Task: estimate the r2SCAN (VASP) result for Hf_Si at the ISF on the (111) plane in Si (Fd-3m) (net charge 0, measured from its energy on the bulk site) (remark: not checked against measurements; a lower structure may be missing).
Answer: E_seg (hexagonal stacking, 0.4 Å from the fault midplane) -0.401 eV, E_seg (hexagonal stacking, 2.8 Å from the fault midplane) -0.067 eV, E_site at d = 3.6 Å from the fault center (cubic layer) -0.423 eV, E_site at d = 5.9 Å from the fault center (cubic layer) 0.021 eV and E_site at d = 9.8 Å from the fault center (cubic layer) -0.002 eV

Q: What does r2SCAN (VASP) give for Na interstitial at the (111) coherent twin boundary in As1 Ga1 (F-43m) (rotation-type twin boundary, +1 charge state, with respect to its preferred bulk site on the energetically favored side of the polar interface) (remark: not checked against measurements; uncertain by about 0.005 eV from the potential step across the fault)?
A: The E_site (7.0 Å from the fault midplane toward the anion face, neighbors: 4 Ga + 6 As) is 0.002 eV.

Task: estimate the r2SCAN (VASP) result for B on Ge's site at the coherent twin boundary on (111) in Ge (Fd-3m) (charge -1, relative to its site in the bulk) (remark: not checked against measurements).
Answer: E_seg (hexagonal stacking, 1.2 Å from the fault midplane) 0.072 eV, E_site at d = 2.1 Å from the fault center (cubic layer) 0.019 eV, E_site at d = 4.5 Å from the fault center (cubic layer) 0.004 eV and E_site at d = 5.3 Å from the fault center (cubic layer) -0.002 eV

Q: What does HSE06 on r2SCAN geometries (VASP) give for antimony on a phosphorus site at a coherent twin boundary (CTB) on (111) in Ga1 P1 (F-43m) (rotational twin, 0 charge state, energy at its bulk site set to zero) (remark: not checked against measurements)?
A: The relative energy of the site with local hexagonal stacking 1.2 Å from the fault midplane on the cation-face side is -0.026 eV and the relative energy of the site in a cubic-stacked layer 2.0 Å from the fault centre towards the anion-terminated face is -0.010 eV.

Task: estimate the PBEsol on rescaled r2SCAN geometries (VASP) result for Pb_Si at a single Shockley stacking fault (1SSF) of type (3,1) on (0001) in C1 Si1 (P63mc) (polytype 4H, Zhdanov indices listed towards the silicon face, defect charge 0, with respect to its h site in the unfaulted crystal) (remark: not checked against measurements).
Answer: relative energy of the site in a cubic-stacked layer 0.9 Å from the fault centre towards the anion-terminated face 0.048 eV and relative energy of the site with local hexagonal stacking 1.6 Å from the fault midplane on the cation-face side -0.001 eV

Task: estimate the PBEsol on rescaled r2SCAN geometries (VASP) result for Ta_Al at the ISF on the (111) plane in Al (Fm-3m) (relative to the bulk site) (remark: not checked against measurements; the reference site may not be converged).
Answer: E_seg (hexagonal stacking, 1.2 Å from the fault midplane) -0.060 eV and E_site at d = 3.5 Å from the fault center (cubic layer) 0.031 eV

Task: estimate the HSE06 on r2SCAN geometries (VASP) result for N_As at the ISF on the (111) plane in As1 In1 (F-43m) (net charge 0, measured from its energy on the bulk site) (remark: not checked against measurements).
Answer: relative defect energy ΔE at a hexagonal (h) site 0.4 Å from the fault mid-plane towards the anion-polar face -0.007 eV and relative energy of the site with local hexagonal stacking 3.1 Å from the fault midplane on the cation-face side -0.010 eV

Task: estimate the HSE06 on r2SCAN geometries (VASP) result for Sb on In's site at the intrinsic stacking fault on (111) in InSb (F-43m) (charge 0, relative to its site in the bulk) (remark: not checked against measurements; the reference site may not be converged).
Answer: relative energy of the site with local hexagonal stacking 0.5 Å from the fault midplane on the cation-face side -0.055 eV and relative defect energy ΔE at a hexagonal (h) site 3.3 Å from the fault mid-plane towards the anion-polar face -0.024 eV